Calculated properties

Calculations on an O atom (neighbours Zn at 1.96 Å (which has 4 O), In at 2.04 Å (6 O), In at 2.09 Å (6 O); 2.54 Å from the defect) at interstitial H (charge -1; as H on metal; nearest metals Ga at 1.7 Å, Zn at 1.8 Å, Ga at 2.5 Å, In at 2.9 Å and In at 3.2 Å) in amorphous InGaZnO4 (cooled at 3 K/ps) with r²SCAN ΔSCF (remark: not checked against measurements; a learned potential made the glass; usually not the lowest form at this charge; without the cell's charged background, about 0.2 eV higher per unit of positive charge) yield an O 1s BE shift vs. mean O BE of the defect-free film of -1.11 eV.